First-principles data

Crystal & Case & Method & Remark & max. recoil energy (target Cl atoms) [eV] \\
\hline
GaN(0001) with 0.75 ML Cl (three per four top-layer Ga atoms) & one impact of a neutral 15 eV Ar atom, impinging along the normal, 0.1 Å off the middle of the widest gap between top atoms, lateral distances 0.89 Å to Ga sitting 0.1 Å below the top and 0.96 Å to N sitting 0.7 Å below the top, 0 K slab & r2SCAN molecular dynamics & one trajectory, not a mean & 1.35 \\